Calculated properties

Formula & Symmetry & System & Functional & Remark & Result \\
\hline
Cl-terminated Si(100)-(2×1) (one Cl per dimer atom) & - & etch step (*Si)2(*SiCl)Si• + CHF3(g) → (*Si)2(*SiCl)SiF + CHF2(g) (the dangling bond taking F from CHF3), in-plane cell area of 1.18 nm² & HSE06-D3(BJ)//r2SCAN+rVV10 & its k-points omit Γ, so the gap may be too wide & calculated gap of the thin slab with its surface states (before the step) 1.48 eV; highest occupied level of the slab (before the step, relative to vacuum) -6.32 eV; lowest unoccupied level of the slab (before the step, relative to vacuum) -4.84 eV; calculated gap of the thin slab with its surface states (after the step, with any gaseous product gone) 1.95 eV; highest occupied level of the slab (after the step, with any gaseous product gone, relative to vacuum) -6.61 eV; lowest unoccupied level of the slab (after the step, with any gaseous product gone, relative to vacuum) -4.66 eV \\
diniobium nitride (Nb2N) & No. 162 & silver diffusing by the vacancy mechanism, on the Nb sublattice, in a pair with one Nb vacancy & r2SCAN meta-GGA & - & Bader charge of Ag (at the transition state) -0.36 e; magnetic moment of Ag (at the transition state) 0.0 μB; relaxation volume (at the transition state) 0.7 Å³; shortest Ag-N distance (at the transition state) 2.33 Å; shortest Ag-Nb distance (at the transition state) 2.74 Å \\
amorphous SiO2 with 4.1×10¹⁴ OH/cm² & - & reaction Ru(dmbd)(CO)3 → Ru(dmbd)(CO)2* + CO (Ru(dmbd)(CO)3 = tricarbonyl(2,3-dimethylbutadiene)ruthenium) at a full inhibitor layer of butylphosphonic acid (bound by BuPO3H2 + OH* → PC4H10O3* + H2O; 3.4 per nm²), less one molecule per cell,, supercell area of 1.45 nm² & HSE06-D3(BJ)//r2SCAN+rVV10 & not checked against measurements; a spectator ligand has slipped on or left its metal; one patch of a glass that a learned potential made; the slab has a lower form & reaction energy (from the separated reactants to the separated products) 1.70 eV \\
ion-pair production in the gas phase (e + GeH(CF3) → GeH⁺ + CF3⁻ + e) & - & - & CCSD(T)//ωB97X-D3(BJ) & not checked against measurements & thermochemical threshold energy at 0 K 8.71 eV \\